Formula; Symmetry; Functional; Remark; Magnetic moment per atom [μB/atom]
NpGa3; P4/mmm; HSEsol; not the ground state; 0.00